| Crystal | Method | Relative energy (starting structure = 0) [eV] |
|---|---|---|
| Si: the Si(001) surface with 1 Ge and 3 H added, structure 746e4f | PBEsol | -0.25 |
| BN: monolayer hexagonal BN with 1 C, 1 O and 1 H added, and 1 B and 2 N removed, structure 36d8c9 | DFT-r2SCAN | -2.88 |
| SiC: 4H-SiC with 1 Al and 2 C added, and 2 Si removed, in charge state −1, structure c8959f | DFT-r2SCAN | -0.89 |
| Ge: germanium with 1 F and 1 Ge added, in charge state +1, structure 97ddef | PBEsol | 0.91 |
| Ru: the Ru(0001) surface with 1 B and 2 C added, structure 238d8f | PBEsol | 0.09 |
| In2O3: In2O3 with 3 O and 1 H added, in charge state −1, structure ba4fbf | PBEsol | 0.07 |
| HfO2: polar orthorhombic HfO2 with 1 Al added, and 1 Hf and 2 O removed, in charge state +1, structure f793d2 | PBEsol | -0.32 |
| Cu: the Cu(111) surface with 1 O and 1 Si added, structure 2f30c5 | PBEsol | -0.04 |
| TiN: the TiN(001) surface with 2 O and 1 H added, and 1 N removed, structure bc19de | PBEsol | 0.30 |
| Al2O3: α-Al2O3 with 1 N added and 3 O removed, in charge state +1, structure ee518d | DFT-r2SCAN | -0.52 |
| AlN: AlN with 1 C, 2 Sc and 1 H added, and 2 Al and 1 N removed, in charge state +1, structure 0d0e43 | PBEsol | -0.89 |
| GaN: GaN with 1 In, 2 N and 1 Si added, and 2 Ga removed, in charge state +1, structure 27d2c5 | DFT-r2SCAN | -2.61 |
| SiO2: α-quartz with 1 F, 1 N and 3 H added, in charge state −1, structure ea31f5 | PBEsol | -0.07 |
| C: diamond with 1 C and 3 H added, in charge state +1, structure 2a12bb | PBEsol | 0.53 |
| MoTe2: monolayer MoTe2 with 1 N, 1 O and 1 H added, and 1 Mo removed, structure 766a24 | PBEsol | -2.74 |
| InP: the InP(110) surface with 1 Cl, 1 S and 2 H added, structure d870d7 | DFT-r2SCAN | -1.10 |
| MgO: MgO with 1 B, 1 O and 2 H added, and 2 Mg removed, in charge state −1, structure a627d6 | DFT-r2SCAN | -1.14 |